Crystal & Functional & Remark & Result \\
\hline
colquiriite-type LiCaCrF6 & r²SCAN+U & without LO-TO splitting & highest zone-center phonon 638 cm⁻¹ \\
alpha-BeSO4 & r2SCAN meta-GGA & - & highest phonon frequency 1270 cm-1; highest longitudinal phonon frequency at gamma 1270 cm-1; mean phonon frequency 600 cm-1; Debye temperature of the mean phonon frequency 1151 K; widest phonon gap 236 cm-1; zero point energy 111.6 meV/atom \\